With one-shot HSE06 on r²SCAN+rVV10 orbitals and geometries, we obtain for a Pca2_1 Hf0.5Zr0.5O2 (110) slab in vacuum (8 cation layers) (polar c axis, alternating Hf and Zr planes, under -1.5% biaxial strain, clean surfaces) (remark: not checked against measurements; the k-mesh can miss a band edge) an energy from the valence band maximum to the vacuum level (average of both surfaces) of 6.42 eV, a mean electron affinity of the two faces of 1.31 eV and a calculated Eg (counting any surface states) of 5.12 eV.
With r²SCAN+rVV10, we obtain for a free-standing (110) film of 10 cation layers cut from polar orthorhombic (Pca21) ZrO2 (polar axis c, bare) (remark: not checked against measurements; the k-mesh can miss a band edge) an energy from the valence band maximum to the vacuum level (average of both surfaces) of 5.82 eV, a mean electron affinity of the two faces of 1.84 eV and a calculated Eg (counting any surface states) of 3.98 eV.